Calculated properties

With PBEsol, we obtain for ordered Ta₀.₅Nb₁.₅GaB (Cm) a density of electronic states g(E) within roughly 0.4 eV on either side of the Fermi level of 0.363 states/eV per atom, a G_VRH of 104.4 GPa, an isotropic Young's modulus in the Voigt–Reuss–Hill (VRH) scheme of 260.6 GPa, a highest Gamma-point phonon wavenumber of the calculated cell of 704.5 cm^-1, a mixing energy relative to Ta₂GaB and Nb₂GaB in the R3m structure of 1.588 meV per atom and a ν (Hill average) of 0.247.